Calculated properties

crystal & space group & case & method & remark & result & experimental value \\
\hline
hexagonal moly disilicide & - & (0001) face, 8.8 Å slab & GGA-PBEsol & - & surface formation energy 2.29 J/m^2 & - \\
TiSn3S7Se & Cm & Al substituting for Sn (next to 6 S), 1 in 6 & SevenNet-l3i5 (machine-learned potential) & - & energy of substitution -1.11 eV & - \\
ordered Ba₀.₅Sr₀.₅Mg & - & (010) film, ~8 Å thick, indexed on the ordered crystal's axes & GGA-PBEsol & - & work function 2.74 eV & - \\
CoCuSi4 & R-3m & (11-20) surface, 5.8 Å film & GGA-PBEsol & - & N(E) within ~0.2 eV of EF 0.535 states/eV per atom & - \\
BaPb3 & R-3m & (0001) surface, 14.2 Å film & PET-MAD-S 1.6 (machine-learned potential) & - & surface formation energy 0.34 J/m^2 & - \\
wurtzite indium monoarsenide & - & (11-20) face, 8.7 Å slab & PBE+D3(BJ) & doubtful: it includes the strain energy of another functional's geometry & surface formation energy 0.57 J/m^2 & InAs (F-43m): surface energy = 0.43 J/m² (single crystal, (110) face, indentation) \\
Tl2ZnICl3 & P21 & - & GGA-PBE & - & theoretical density 4.764 g/cc; average nearest-neighbor distance ⟨dNN⟩ 2.600 Å; unit-cell edge length a 7.214 Å; lattice constant b 7.928 Å; unit cell dimension c 9.235 Å; lattice parameter β (conventional cell) 111.0 degrees & - \\
lautite (CuAsS) & Pnma & (1 0 0) face, 22.5 Å slab & r²SCAN & doubtful: the gap is so narrow that the bands may be crossed or inverted & theoretical minimum vertical band gap 0.330 eV & - \\